With RPBE on rescaled r2SCAN geometries, we obtain for one oxygen atom introduced into the amorphous W2C structure (most favorable site in a single supercell, 2.02, 2.05, 2.09 and 2.16 Å from nearby W atoms, zero-point energy not included) (remark: not checked against measurements; a most stable site has a host atom moved to another place, and a lower one may have been missed; a learned potential made the glass) a solution energy per atom at the energetically most favourable site, relative to spin-triplet O2(g) of -2.33 eV.
With PBEsol on rescaled r2SCAN geometries, we obtain for one chlorine atom introduced into the amorphous Ru80P20 structure (one periodic cell, energetically preferred site, d(Ru) = 2.34, 2.37, 2.40, 2.54, 2.62, 2.98 Å, ZPE-uncorrected) (remark: not checked against measurements; a site's energy may be too low, if the glass itself settled; a most stable site has a host atom moved to another place, and a lower one may have been missed; a learned potential made the glass) a ΔE_sol per atom from Cl2(g) at the lowest-energy site of 1.23 eV.
With DFT (r2SCAN), we obtain for one argon atom introduced into the amorphous Ti35Al15N50 structure (in one cell, at the most stable site, with nearby atoms N 2.80, Al 2.87, N 3.03, N 3.04, Al 3.06, N 3.09, Al 3.11, Ti 3.14, N 3.15, N 3.17, Ti 3.32, Ti 3.43, Ti 3.74, Ti 4.02 Å away, without zero-point energy) (remark: not checked against measurements; a site's energy may be too low, if the glass itself settled; a cell of the glass isn't fully settled; a most stable site has a host atom moved to another place, and a lower one may have been missed; a learned potential made the glass) an Es at the lowest-energy site per atom, relative to gas-phase Ar of 1.36 eV.
With RPBE on rescaled r2SCAN geometries, we obtain for an extra Ar atom in amorphous TiN (mean over cells, without zero-point energy) (remark: not checked against measurements; the glass itself settled at a site, which makes this unsure; a most stable site has a host atom moved to another place, and a lower one may have been missed; a site's energy may be too low, if the glass itself settled; a learned potential made the glass) an Es at the lowest-energy site per atom, relative to gas-phase Ar of 3.02 eV.
Calculations on an extra Cl atom in amorphous TiSi (in one cell, at the most stable site, with nearby atoms Ti 2.35, Ti 2.39, Ti 2.49, Ti 2.53, Ti 2.67 Å away, without zero-point energy) with DFT (r2SCAN) (remark: not checked against measurements; a most stable site has a host atom moved to another place, and a lower one may have been missed; a learned potential made the glass) yield a ΔE_sol per atom from Cl2(g) at the lowest-energy site of -0.42 eV.
With PBEsol on rescaled r2SCAN geometries, we obtain for an extra O atom in amorphous Ta39Al14N47 (in one cell, at the most stable site, with nearby atoms Al 1.74, Ta 2.12, Ta 2.16 Å away, without zero-point energy) (remark: not checked against measurements; a most stable site has a host atom moved to another place, and a lower one may have been missed; a learned potential made the glass) a solution energy per atom at the energetically most favourable site, relative to spin-triplet O2(g) of -4.38 eV.